DFT results

r2SCAN meta-GGA predicts that a Si dangling bond (backed by three Si, a centre of the Pb family) near the interface of SiO2 on Si(110) (0.9 Å into the Si from interface 1, total charge 0, reaction: Si• + H2S → Si-SH + H) (remark: one path at one site in one model; the bonds that change differ from those named; the released atom ends up bonded, not free; the products have a lower arrangement; not checked against measurements) has a ΔEFS vs. DB⁰ + H₂S(g) of 0.39 eV.